formula, case, functional, remark, result
In substituting for Ge at the NiGe(212)/Ge(001) interface, 2D concentration of 1.55×10¹⁴ atoms per cm², HSE06, the contact is strongly strained; an idealized interface; the same calculation in r2SCAN failed its lab check, interface segregation energy E_seg with respect to bulk Ge -1.07 eV; interfacial segregation energy relative to bulk NiGe -0.47 eV; partition energy in NiGe relative to Ge -0.61 eV
4H-SiC covered by Be0.6La0.4O1.2, -, r2SCAN, a learned potential made the glass, gate dielectric density 4.898 g/cm^3; ε_∞ of the gate dielectric 3.591
triclinic HfZrO4 (101) [baddeleyite (-101)]/CaGeN2 (100) stack, -, r2SCAN+rVV10, -, interface separation energy 2.76 J/m²; shortest distance across the interface 1.83 Å; dipole potential step across the interface -0.66 eV
NbNi3/GaN (10-10) Schottky junction, -, r2SCAN with HSE06 band edges, this method failed its lab check, n-type Schottky barrier height 0.80 eV; p-type Schottky barrier height 2.36 eV